{"formula": "Ba2NdMoO6", "sg": "P-1", "xc": "r2SCAN+U", "per-atom electron population of the occupied O(2p) states": 5.0, "occupied O 2p band centre relative to the VBM [eV]": -3.29}
{"formula": "PtP2O6F2", "sg": "P-3", "xc": "r2SCAN+rVV10", "average electron effective mass [m₀]": 11.00}
{"formula": "CaAg8In4", "sg": "I4/mmm", "xc": "DFT-r2SCAN", "per-atom electron population of the occupied Ag(4d) states": 9.8, "Ag 4d-band center vs. EF (occupied states) [eV]": -5.05, "per-atom electron population of the occupied In(5s) states": 1.2, "In 5s-band center vs. EF (occupied states) [eV]": -6.37, "per-atom electron population of the occupied In(5p) states": 2.8, "In 5p-band center vs. EF (occupied states) [eV]": -3.20}
{"formula": "K3Cu2NiF9", "sg": "P-3m1", "xc": "r2SCAN+U", "Fermi-level spin polarization [%]": -100}
{"formula": "MgAg4Zn2Ga2", "sg": "C2/m", "xc": "DFT-r2SCAN", "absorptive part of the interband relative permittivity at 3 eV": 8.3, "absorptive part of the interband relative permittivity at 5 eV": 2.9}
{"formula": "Ta5Si3B", "sg": "P63/mcm", "xc": "DFT-r2SCAN", "unscreened plasma energy of the conduction electrons [eV]": 3.71, "minimum unscreened plasma energy over polarizations [eV]": 3.47, "lowest plasmon frequency [eV]": 21.48, "fraction of incident sunlight absorbed by an opaque specimen [%]": 41, "VLT (10 nm film) [%]": 22, "spectral width of the hyperbolic regime [eV]": 0.00}
{"formula": "Rb2LiPdF6", "sg": "I4/mmm", "xc": "DFT-HSE06", "magnitude of the largest Pd magnetic moment within atomic spheres [μ_B]": 0.62, "magnitude of the largest F magnetic moment within atomic spheres [μ_B]": 0.11}
{"formula": "Cs2BeTe2", "sg": "Ibam", "xc": "r2SCAN+rVV10", "hole effective mass along [001] [m₀]": 0.88, "mh* (∥ a) [m₀]": 1.5, "hole effective mass along b [m₀]": 2.4}
{"formula": "Pb3P4O13", "sg": "P-1", "xc": "DFT-r2SCAN", "n-type DOS effective mass [m₀]": 0.91, "NC (300 K) [per cm³]": 2.2e+19, "energy difference between the first and second conduction bands [eV]": 0.34, "effective mass of holes [m₀]": 4.4, "valence-band density-of-states effective mass [m₀]": 5.9, "valence-band effective DOS at 300 K [per cm³]": 3.6e+20}
{"formula": "LaZrSn", "sg": "I4/mmm", "xc": "DFT-r2SCAN", "bulk modulus K [GPa]": 66}
{"formula": "Ti4WC5", "sg": "R-3m", "xc": "DFT-r2SCAN", "average interband contribution to Im(ε) in the 800–2500 nm range": 38}
{"formula": "C12H14BiBr5N2", "sg": "P21/c", "xc": "r2SCAN+rVV10", "B/G": 3.45, "compressional wave velocity [km/s]": 2.81, "transverse sound velocity [km/s]": 1.29, "mean sound velocity vm [km/s]": 1.45, "Debye temperature [K]": 180, "minimum phonon thermal conductivity [W/m-K]": 0.52}
{"formula": "BaIr", "sg": "P63/mmc", "xc": "DFT-r2SCAN", "real dielectric function ε1(633 nm)": -2.7, "imaginary part of the dielectric function at 633 nm": 9.0}
{"formula": "nickelbischofite (NiCl2·6H2O)", "xc": "r2SCAN+U+rVV10 shifted to the HSE06 gap", "optical absorption edge at 1 μm⁻¹ (direct transitions only) [eV]": 5.47, "computed energy difference ΔE (absorption onset minus band gap) [eV]": 0.06, "optical absorption edge at 10 μm⁻¹ (direct transitions only) [eV]": 6.60, "direct contribution to the absorption coefficient at 589 nm [per μm]": 0.00, "ideal PCE at 0.5 μm absorber thickness (direct transitions only) [%]": 0.0}
{"formula": "KTlCu2F6", "sg": "Fm-3m", "xc": "DFT-r2SCAN", "D(EF) with spin-orbit interaction [per eV per atom]": 0.20}
{"formula": "LaZrSb2", "sg": "R-3m", "xc": "r2SCAN+rVV10", "absorptive part of the interband relative permittivity at 0.5 eV": 19, "absorptive part of the interband relative permittivity at 0.75 eV": 13, "absorptive part of the interband relative permittivity at 1 eV": 9.7, "absorptive part of the interband relative permittivity at 1.25 eV": 10, "absorptive part of the interband relative permittivity at 1.5 eV": 11, "absorptive part of the interband relative permittivity at 2 eV": 12}